First-principles data

Task: estimate the HSE06 on r2SCAN geometries result for an O atom (bonded to 1 In and 2 Ga; 3.96 Å from the defect) at an O vacancy (charge +2; the missing O was bonded to 1 In, 1 Ga and 1 Zn; nearest metals Zn at 2.0 Å, In at 2.3 Å, Ga at 2.9 Å, Zn at 3.2 Å and Ga at 3.3 Å) in amorphous InGaZnO4 of low density (4.75 g/cm³) (remark: such values missed their lab check; a learned potential made the glass).
Answer: ¹⁷O quadrupolar coupling constant C_Q 3.87 MHz